Computed values

1. B1 YN, hole self-trapping: DFT-r2SCAN (remark: no self-trapped carrier was found) trapping energy E_trap 0.00 eV
2. NH4ScAs2O7 (#14), hole self-trapping: DFT-r2SCAN (remark: The perfect crystal gains by a distortion that a defect or a carrier set off in another calculation, so it is probably unstable at 0 K, and these numbers are for the undistorted form) trapping energy E_trap 0.95 eV, E_t − E_v 2.39 eV, lattice distortion energy 1.44 eV